1. Ga1 Ir2 Zn1 (P4/mmm), neutral zinc antisite on the gallium site (ZnGa), 32-atom supercell: r²SCAN mean outward shift of the defect site's first shell of neighbours 0.020 Å, largest shift of a host atom 0.026 Å
2. Hg1 Te3 Zn2 (Imm2), (010) surface plane, 19.7 Å thick layer: vdW-DF3-opt2 surface energy 0.38 J/m2